HSE06 gives CuAlGe2As4 [I-4, tetragonal] (wavelength: 193) a refractive index at 193 nm on HSE06's bands of 1.69 and a birefringence at 193 nm on HSE06's bands of 0.007.
r²SCAN predicts that the strontium tin selenide SrSnSe2 [R-3m, rhombohedral] has a net magnetic moment of 0.00 μB/atom.
r²SCANh predicts that ZrZnPN [P3m1, trigonal] has an electronic permittivity of 12.36, a lowest optical vibration at Γ of 117 cm⁻¹ and a highest vibration at Γ, with the longitudinal shift of 620 cm⁻¹.
r²SCAN+rVV10 gives Cs7Tl6In5 intermetallic [R3c, rhombohedral] a volume of 48.0 Å³/atom.
r²SCAN predicts that GaBP2 [I-42d, tetragonal] has a volume of 15.5 Å³/atom.
r²SCAN predicts that a (20-1)-oriented ordered In0.3Ga0.2Al0.5Sb0.8As0.2 surface [P1, triclinic] has a surface energy of 0.58 J/m2.
r²SCAN+rVV10 gives ordered Cs1.5Rb0.5PbGe [C2, monoclinic] a lattice thermal conductivity in its best direction at 300 K by the Boltzmann equation in r2SCAN of 0.22 W/(m K).
HSE06 gives ordered AgGaTe0.5S1.5 [C2, monoclinic] a theoretical band gap of 1.91 eV.
an index that was given by hand predicts that the indium tin antimonide InSn2Sb [R3m, rhombohedral] (gap: HSE06, wavelength: 365, period: 100, width: 30, height: 150) (remark: a lower bound, with an index that was given by hand) has a wire-grid extinction ratio at 365 nm of 67.6 dB.
r²SCAN gives the (123) surface of Sc6Au5 [Immm] a work function of 3.59 eV.
HSE06 gives Ca2B2O5 [P2_1/c, monoclinic] a theoretical band gap of 6.36 eV.
r²SCAN predicts that the lithium silver tantalum telluride Li5AgTa2Te8 [P-42m, tetragonal] has a density of 4.41 g/cm³, an energy above competing phases of 28 meV/atom and a cohesive energy of 3.52 eV/atom.
Boltzmann equation in PET-MAD, on a structure that the potential relaxed and DFT didn't gives the zinc gallium tin nitride ZnGa2SnN4 [I-42m, tetragonal] (temperature: 300) a share of the lattice thermal conductivity that is tunnelling between modes at 300 K by the Boltzmann equation in a learned potential of 0.14 %, a share of the heat-carrying phonons' scattering that is by four-phonon collisions at 300 K by the Boltzmann equation in a learned potential of 4.7 %, a free path beyond which half of the heat is carried at 300 K by the Boltzmann equation in a learned potential of 241.6 nm, a lattice thermal conductivity along a at 300 K by the Boltzmann equation in a learned potential of 72.62 W/(m K), a lattice thermal conductivity along b at 300 K by the Boltzmann equation in a learned potential of 72.62 W/(m K) and a lattice thermal conductivity along c at 300 K by the Boltzmann equation in a learned potential of 69.22 W/(m K).
r²SCAN gives a (011)-oriented SiTe2O8 surface [P-1, triclinic] a surface energy of 1.09 J/m2.
r²SCAN+rVV10 predicts that Ba8InGaSb6O24 [I-4m2] has a formation energy of -2.38 eV/atom.
HSE06, on the structure from r²SCAN+U predicts that Ca4CrV3O12 [P-1] has an electronic permittivity in HSE06 of 6.03.